- Sc-Ti-Co compound ScTi5Co6 (space group No. 71): r2SCAN+rVV10 (remark: doubtful: it includes the strain energy of another functional's geometry) ΔEf -0.42 eV/atom
- Fe2Ni3Cu (space group P4/mmm): PET-OMat-S (machine-learned potential) ΔEf -0.03 eV/atom
- RbAlS2 (rubidium aluminum sulfide) (space group No. 40): LDA (remark: doubtful: it includes the strain energy of another functional's geometry) ΔEf -1.36 eV/atom
- SnPtS2Te2 (space group No. 44): WC (remark: doubtful: it includes the strain energy of another functional's geometry) ΔEf -0.25 eV/atom
- Hf3AuCu2Zn3 (space group P-62m): r²SCAN ΔEf -0.31 eV/atom
- Si4CSn2Ge (space group No. 8): HSE06 ΔEf 0.48 eV/atom
- Ag-Cu compound Ag5Cu4 (space group No. 164): SevenNet-0 (machine-learned potential) ΔEf 0.08 eV/atom
- SrCa2O3 (strontium calcium oxide) (space group No. 164): TPSS (remark: doubtful: it includes the strain energy of another functional's geometry) ΔEf -2.93 eV/atom
- Hg2Zn6S6TeSe (space group No. 6): PBEsol ΔEf -0.55 eV/atom
- La-Ni-Ga compound LaNi2Ga (space group No. 166): MS-B86bl (remark: doubtful: it includes the strain energy of another functional's geometry) ΔEf -0.52 eV/atom
- Y2Sc4Ge3O2 (space group I4/mmm): HSE06 ΔEf -1.79 eV/atom
- SrPb2Te3 (space group P-3m1): PBEsol ΔEf -0.81 eV/atom
- Cu6TaVTe8 (space group P-4m2): MACE-MPA-0 (machine-learned potential) ΔEf -0.28 eV/atom
- CdSe (cadmium selenide) (space group No. 136): r2SCAN+D3(BJ)-ATM+SOC (remark: doubtful: it includes the strain energy of another functional's geometry) ΔEf -0.69 eV/atom [observed: CdSe (wurtzite, P63mc): formation enthalpy = -34.6 kcal/mol (298 K)]
- CsI2 (cesium iodide) (space group No. 12): AM05 ΔEf -1.17 eV/atom
- BaAl2S4 (barium aluminum sulfide) (space group No. 97): BEEF-vdW (remark: doubtful: it includes the strain energy of another functional's geometry) ΔEf -1.60 eV/atom
- KNa2YBr5Cl (space group No. 1): LDA (remark: doubtful: it includes the strain energy of another functional's geometry) ΔEf -2.01 eV/atom
- HfSnSSe3 (space group No. 6): rVV10 ΔEf -0.83 eV/atom
- InGaAs2 (space group I-42m): GAM ΔEf -0.20 eV/atom
- CdZn6Te7 (cadmium zinc telluride) (space group No. 160): BLYP (remark: doubtful: it includes the strain energy of another functional's geometry) ΔEf -0.45 eV/atom
- IrAsTe (space group No. 29): HSE06 ΔEf -0.64 eV/atom
- Ta-Ir-Cu-Ni compound TaIrCu3Ni (space group No. 160): LAK (remark: doubtful: it includes the strain energy of another functional's geometry) ΔEf -0.13 eV/atom
- Mg7HgS2Te6 (space group No. 6): PBEsol ΔEf -0.83 eV/atom
- Hf2GaN (hafnium gallium nitride) (space group No. 194): HSE06 (remark: doubtful: it includes the strain energy of another functional's geometry) ΔEf -1.17 eV/atom